MoTc2B2 in C2/m, monoclinic, (10-1) slab / GGA-PBEsol / surface energy 3.2 J/m^2
MgTa2O4 in Pnnm, orthorhombic, spin polarisation off / r²SCAN / volumetric mass density 9.63 g/cc / cohesive energy of the solid 6.86 eV atom⁻¹
Hg3AsSe4Br in P6_3mc, hexagonal / r2SCAN+rVV10 / shear modulus of elasticity 15 GPa / modulus of elasticity 38 GPa
SmTc2Si2 in I4/mmm, tetragonal / r²SCAN / mean atomic volume 17 Å^3/atom
Ti2MoCr in Pmma, orthorhombic / r²SCAN / heat of formation 0.0 eV atom⁻¹
CaCu3Ge2V2O12 in Pn-3 / r²SCAN / compression modulus 235 GPa
Ti2V in P-3m1, trigonal, (01-12) slab / r2SCAN+D4 / surface energy 2.2 J/m^2
Ti2Co3RhIn2 in P4/nmm, tetragonal / GGA-PBEsol (remark: the magnetic order is undecided) / magnetization M 0.2 μB per atom
VMoF8 in P-1, triclinic / r2SCAN+U+rVV10 / mean atomic volume 14 Å^3/atom
Ni4V4SbTe7 in Pm, monoclinic / r2SCAN+rVV10 / calculated E_gap 0.0 eV
rutile ferrous fluoride in P4_2/mnm, tetragonal / r2SCAN+U / shear modulus of elasticity 34 GPa / modulus of elasticity 93 GPa
Al7O2F17 in C2, monoclinic / r²SCAN / magnetization M 0.0 μB per atom
TlBiTe2 in R-3m / r²SCAN / magnetization M 0.0 μB per atom
Ag4PtSe3 in P3, trigonal / r2SCAN+rVV10 / heat of formation -0.2 eV atom⁻¹
Co3F10 in P2_1, monoclinic / r2SCAN+U / volumetric mass density 3.83 g/cc / energy relative to competing phases 24 meV atom⁻¹
Mn2BN in P6_3/mmc, hexagonal / r²SCAN / heat of formation -0.2 eV atom⁻¹
FrNdPo2 in P63/mmc / r2SCAN+rVV10 (remark: 4f moments left out) / magnetization M 0.0 μB per atom
ordered GaTe0.5Se0.5 in R3m, rhombohedral / r2SCAN+rVV10 / compression modulus 29 GPa
Ta2Mo2C3 in R-3m / r²SCAN / volumetric mass density 11.86 g/cc / cohesive energy of the solid 7.58 eV atom⁻¹ / total density of states (TDOS) at E_F 0.303 per eV per atom
Li4MnSi2O7 in Cc / HSE / mean atomic volume 10 Å^3/atom
Zn2InCrS5 in Pc, monoclinic / r2SCAN+rVV10 / volumetric mass density 4.08 g/cc / energy relative to competing phases 50 meV atom⁻¹ / cohesive energy of the solid 3.71 eV atom⁻¹
rhombohedral BFO in R3c, rhombohedral / r2SCAN with spin-orbit coupling / weak moment m_WFM per magnetic atom 0.041 μB / canting angle 0.50 °
HfZrTi2Mn8 in Cm, monoclinic / r²SCAN / maximum magnetic moment on an individual atom 3.11 μB / saturation magnetisation μ_0M_s 0.52 T / absolute value of the spin polarization at E_F 25 %
Ni2Cr2Se5 in P6_3/mmc, hexagonal / r2SCAN+rVV10 / heat of formation -0.6 eV atom⁻¹